{"compound": "gaseous AlMe(OH)2", "system": "name: dihydroxo(methyl)aluminium", "method": "ωB97M-V//ωB97X-D3(BJ)", "C 2p contribution to the hole orbital after ionisation without geometry relaxation [%]": 54, "O 2p contribution to the hole orbital after ionisation without geometry relaxation [%]": 31, "H 1s contribution to the hole orbital after ionisation without geometry relaxation [%]": 4, "rms radius of the hole orbital for vertical ionization [angstrom]": 1.8}
{"compound": "OH-terminated amorphous HfO2 (6.7 OH nm⁻²)", "system": "reaction HfCl4 → HfCl3* + Cl* at a full inhibitor layer of methanesulfonic acid (bound by MeSO3H + OH* → CH3SO3* + H2O; 4.2 per nm²), less one molecule per cell,, 1.19 nm² periodic slab, gas held at 10 Pa", "method": "transition-state theory on HSE06-D3(BJ)//r2SCAN+rVV10", "remark": "not checked against measurements; one patch of a glass that a learned potential made; the reference layer relaxed to a lower form; with estimated vibrations", "base-10 logarithm of the unimolecular rate constant from the adsorbed state in s⁻¹ at 250 °C": 2.9}
{"compound": "gas-phase electron-impact dissociative ionization e + NbCl5(NH3) → NbCl4(NH3)⁺ + Cl + 2e", "method": "B2GP-PLYP-D3(BJ)//ωB97X-D3(BJ)", "remark": "not checked against measurements", "0 K thermochemical limit for the reaction [eV]": 10.28}
{"compound": "isolated neutral Mg–Sb diatomic system", "system": "lowest electronic state found, relative to the separated-atom limit", "method": "scalar-relativistic CCSD(T)", "remark": "not checked against measurements", "interatomic potential energy U(r) at r = 0.6 Å [eV]": 680.2, "interatomic potential energy U(r) at r = 0.7 Å [eV]": 424.6, "interatomic potential energy U(r) at r = 0.8 Å [eV]": 268.3, "interatomic potential energy U(r) at r = 0.9 Å [eV]": 167.2, "interatomic potential energy U(r) at r = 1 Å [eV]": 106.0, "interatomic potential energy U(r) at r = 1.1 Å [eV]": 69.20}
{"compound": "Ca and Ti co-doped wurtzite Al0.67Sc0.33N (4.17% and 4.17% of cation sites, respectively)", "system": "cell and ions relaxed to zero stress, single Al28Sc16Ti2Ca2N48 SQS cell", "method": "HSE06", "ε⊥(0) relative to c at fixed strain": 9.72, "ε33^S (static)": 13.51}
{"compound": "lone copper atom on rhodium (111) carrying 25% of a monolayer of nitrogen", "method": "transition-state theory on PBEsol", "remark": "not checked against measurements; the added element's arrangement is assumed", "hopping rate per path in the easiest direction at 25 °C [s⁻¹]": 8e+07, "hopping rate per path in the easiest direction at 100 °C [s⁻¹]": 6.5e+08, "hopping rate per path in the easiest direction at 250 °C [s⁻¹]": 7.1e+09, "hopping rate per path in the easiest direction at 400 °C [s⁻¹]": 2.7e+10}
{"compound": "amorphous In-Ga-Zn oxide (In:Ga:Zn = 1:1:4)", "system": "O atom (bonded to 1 Ga and 3 Zn; 2.94 Å from the defect) at an O vacancy holding two H (charge 0; as two H on metals; the missing O was bonded to 1 Ga and 2 Zn; nearest metals Zn at 1.8 Å, Zn at 1.9 Å, Ga at 2.4 Å, Zn at 3.3 Å and Ga at 3.3 Å)", "method": "HSE06 on r2SCAN geometries", "remark": "such values missed their lab check; a learned potential made the glass; the sign means little, as η is near 1", "nuclear quadrupole coupling constant C_Q of ¹⁷O [MHz]": -2.49}
{"compound": "bare NiAl(110)", "system": "C atom (bonded to 3 H and N; one of 8 alike) of intact adsorbed Zr(NMe2)4, coverage 1.08 per nm²", "method": "r2SCAN on r2SCAN+rVV10 geometries", "atoms-in-molecules (AIM) charge on C in the ground state [e]": 0.32, "Q_Bader of C (final state, incl. core-hole charge) [e]": -0.81, "adsorbate's uptake of Bader electrons in response to core ionisation (overstates the charge transfer)": 0.48, "highest minus lowest initial-state C 1s core-level shift (CLS) among like atoms [eV]": 0.50}
{"compound": "gas-phase reaction ZrCl3(NEt2) → ZrCl3(NHEt) + C2H4", "method": "ωB97M-V//PBE0-D3(BJ)", "remark": "not checked against measurements", "enthalpy of reaction at 298 K [kJ/mol]": 83.4, "reaction Gibbs energy, ΔrG, at T = 298 K and p = 1 bar [kJ/mol]": 33, "reaction Gibbs energy, ΔrG, at T = 500 K and p = 1 bar [kJ/mol]": -3, "reaction Gibbs energy, ΔrG, at T = 700 K and p = 1 bar [kJ/mol]": -39}
{"compound": "L21 Cu2ZrAl", "method": "LAK", "remark": "not checked against measurements", "Fermi surface area (both spin channels included) [Å⁻²]": 24.6, "Fermi velocity averaged over the Fermi surface [×10⁵ m/s]": 7.62, "DOS at EF [states/(eV atom)]": 0.299}
{"compound": "SiO2 on Si0.75Ge0.25(001) strained to Si", "system": "Si atom (bonded to 3 O at 1.64 Å and 1 Ge at 2.46 Å; 1.4 Å into the amorphous SiO2 from the interface) in a stack", "method": "HSE06", "remark": "one small model of the interface; the alloy is an ordered stand-in", "net charge on Si from ground-state IAO population analysis [e]": 1.51}
{"compound": "alpha-quartz SiO2", "system": "Sn_{Si}–Va_{O} pair, spin-polarized, total moment 1 μB at charge state +1 and 0 μB at charge state 0", "method": "HISS + one-dimensional multiphonon theory with HSE06 coupling", "remark": "one charge is never the lowest (negative U); one vibration describes it poorly; near or past the s-wave limit, so it only shows fast capture; such values missed their lab check badly, and real capture can be far faster", "direct multiphonon hole capture cross-section at 300 K, charge state 0 [cm²]": 3.4e-14}
{"compound": "ALD surface step Cu(CH3C(CH2)CH3)* → Cu* + CH3C(CH2)CH3* on the Al-terminated θ-CuAl2(001) slab", "method": "RPBE//rev-vdW-DF2", "remark": "this method puts whole depositions too far uphill; the surface itself rearranges", "reaction energy with each species adsorbed separately [eV]": 0.28}
{"compound": "Al substituting for Si at the Σ9 (221)[1-10] symmetric tilt grain boundary in fluorite CoSi2", "system": "Γ = 1/1.27 atoms/nm²", "method": "r2SCAN", "remark": "not checked against measurements", "E_seg at the most stable segregation site, relative to a substitutional site in bulk CoSi2 (negative if bound) [eV]": -0.39}
{"compound": "amorphous InGaZnO4 generated with a cooling rate of 270 K/ps", "system": "In atom (bonded to 6 O; 3.46 Å from the defect) at interstitial H (charge -1; as H on metal; nearest metals Zn at 1.7 Å, Zn at 1.7 Å, Zn at 2.4 Å, Zn at 2.5 Å and Zn at 3.0 Å)", "method": "r2SCAN", "remark": "not checked against measurements; a learned potential made the glass; usually not the lowest form at this charge; without the cell's charged background, about 0.2 eV higher per unit of positive charge; with the core hole its sign may differ", "initial-state indium 1s core-electron binding energy minus its mean value in the film without defects [eV]": -0.63, "initial-state In 1s core-level binding energy shift relative to the same atom in the defect-free structure [eV]": -0.65}
{"compound": "amorphous phase of In-Ga-Zn-O with 1:1:2 cation stoichiometry", "system": "In atom (bonded to 6 O; 3.78 Å from the defect) at interstitial H (charge +1; as a hydroxyl; nearest metals Zn at 2.3 Å, In at 2.6 Å, In at 2.8 Å, Ga at 2.8 Å and Zn at 3.3 Å)", "method": "LAK on r2SCAN geometries", "remark": "such values missed their lab check, which had only other elements; a learned potential made the glass", "quadrupole coupling constant C_Q of ¹¹⁵In [MHz]": 209}